Relaxed structures from a DFT study of N on C's site next to a vacancy of Si in SiC (P63mc)

They can include metastable forms and reference structures, such as a clean host or a free molecule. Learned potentials proposed many of the starting structures, and made any amorphous part.

A periodic cell (C79NSi79, charge -3), relaxed in HSE06:
159
Lattice="-6.1558 10.6622 0 7.6948 -2.6655 -10.0772 -12.3116 -5.3311 0" pbc="T T T"
C -6.149 -5.334 -8.186
C -3.081 -5.338 -8.186
C -7.693 -2.667 -8.189
C -4.612 -2.665 -8.195
C -1.54 -2.669 -8.193
C 1.543 -2.667 -8.192
C 4.619 -2.668 -8.19
C -9.232 0.004 -8.187
C -6.156 0 -8.19
C -3.061 0.008 -8.221
C 3.082 -0.002 -8.19
C -1.537 2.643 -8.218
C -10.774 2.66 -8.188
C -7.695 2.667 -8.191
C -4.616 2.664 -8.189
C 1.543 2.664 -8.191
C -6.154 5.333 -8.189
C -3.072 5.326 -8.188
C 0 5.322 -8.194
C 0.001 -0.002 -8.025
Si -4.617 -6.223 -7.556
Si -6.154 -3.553 -7.564
Si -3.063 -3.55 -7.566
Si 0.003 -3.537 -7.569
Si -7.695 -0.893 -7.56
Si -4.598 -0.882 -7.578
Si -1.488 -0.87 -7.584
Si 1.5 -0.867 -7.584
Si 4.605 -0.884 -7.567
Si 0.009 1.72 -7.581
Si -9.232 1.776 -7.555
Si -6.156 1.779 -7.556
Si -3.066 1.768 -7.569
Si 3.068 1.766 -7.567
Si -7.691 4.446 -7.558
Si -4.615 4.444 -7.562
Si -1.538 4.419 -7.574
Si 1.54 4.424 -7.567
Si -3.089 7.112 -7.567
Si -0.005 7.1 -7.563
C -7.688 -6.222 -5.663
C -9.233 -3.555 -5.66
C -6.156 -3.554 -5.664
C -3.082 -3.562 -5.665
C -10.772 -0.887 -5.671
C -7.695 -0.888 -5.667
C -4.616 -0.887 -5.68
C -1.567 -0.906 -5.653
C -12.311 1.773 -5.664
C -9.232 1.781 -5.663
C -6.162 1.781 -5.663
C -3.073 1.772 -5.672
C 0.001 1.807 -5.65
C -10.772 4.438 -5.66
C -7.695 4.442 -5.665
C -4.618 4.44 -5.667
C -1.541 4.437 -5.671
C -6.155 7.112 -5.668
C -3.075 7.102 -5.664
C 1.566 -0.904 -5.649
Si 0 -0.002 -5.097
Si -6.155 -5.332 -5.039
Si -7.699 -2.664 -5.036
Si -4.614 -2.663 -5.043
Si -1.543 -2.663 -5.039
Si -9.237 0.001 -5.038
Si -6.152 0.002 -5.039
Si -3.074 -0.009 -5.038
Si 3.076 -0.007 -5.039
Si -10.771 2.662 -5.033
Si -7.699 2.671 -5.005
Si -4.613 2.66 -5.037
Si -1.532 2.662 -5.036
Si 1.533 2.667 -5.037
Si -9.231 5.327 -5.034
Si -6.156 5.338 -5.039
Si -3.08 5.326 -5.04
Si -0.001 5.323 -5.044
Si -4.613 8 -5.038
Si -1.541 7.994 -5.042
C -4.618 -2.663 -3.154
C -12.317 -0.003 -3.153
C -9.243 0.001 -3.169
C -6.148 0.005 -3.171
C 0 -0.003 -3.169
C -13.854 2.664 -3.151
C -4.617 2.656 -3.169
C -6.161 5.335 -3.169
C -9.228 -5.327 -3.145
C -10.767 -2.665 -3.146
C -7.693 -2.658 -3.147
C -3.08 0 -3.148
C -10.775 2.666 -3.147
C -7.708 2.672 -3.123
C -1.545 2.666 -3.145
C -12.312 5.333 -3.149
C -9.235 5.327 -3.147
C -3.084 5.325 -3.148
C -7.696 7.989 -3.147
C -4.616 7.99 -3.146
Si -10.779 -4.446 -2.526
Si -7.694 -4.433 -2.514
Si -12.311 -1.782 -2.519
Si -9.232 -1.763 -2.502
Si -6.155 -1.757 -2.504
Si -3.076 -1.777 -2.52
Si -13.857 0.882 -2.518
Si -10.765 0.885 -2.524
Si -7.696 0.881 -2.461
Si -4.625 0.894 -2.516
Si -1.536 0.884 -2.526
Si -3.094 3.544 -2.502
Si -15.394 3.555 -2.519
Si -12.314 3.553 -2.514
Si -9.24 3.555 -2.478
Si -6.148 3.557 -2.461
Si -10.769 6.223 -2.513
Si -7.688 6.207 -2.522
Si -4.63 6.209 -2.503
Si -6.157 8.884 -2.527
C -7.698 0.704 -0.696
C -5.994 3.646 -0.696
N -9.477 3.687 -0.739
C -10.783 -4.459 -0.626
C -12.296 -1.774 -0.624
C -9.258 -1.804 -0.613
C -6.128 -1.793 -0.616
C -13.85 0.888 -0.624
C -10.758 0.908 -0.635
C -4.613 0.887 -0.628
C -1.533 0.885 -0.625
C -3.043 3.542 -0.613
C -15.389 3.567 -0.624
C -12.331 3.551 -0.622
C -13.849 6.226 -0.621
C -10.77 6.225 -0.62
C -7.704 6.187 -0.632
C -4.607 6.255 -0.613
C -9.228 8.881 -0.624
C -6.163 8.874 -0.627
Si -13.838 -2.663 -0.004
Si -10.771 -2.679 -0.002
Si -7.689 -2.647 -0.007
Si -12.295 0.012 -0.009
Si -9.183 0.019 -0.02
Si -6.198 0.03 -0.023
Si -3.089 0.005 -0.009
Si -16.924 2.672 -0.002
Si -13.857 2.666 -0.003
Si -10.745 2.693 -0.035
Si -4.659 2.687 -0.021
Si -15.388 5.338 -0.005
Si -12.311 5.333 -0.004
Si -9.243 5.283 -0.033
Si -6.145 5.273 -0.019
Si -3.087 5.321 -0.008
Si -10.771 7.992 -0.002
Si -7.701 7.969 -0.01
Si -6.163 10.649 -0.004
